Simulation summary

crystal; space group; system; method; ionization energy [eV]
monoclinic ZrSnSe4; P2/c, no. 13; free-standing 2D crystal, 2 layers; r2SCAN meta-GGA; 6.30
PtSiS; Pca21; (100) surface, 5.8 Å film; EV93; 5.40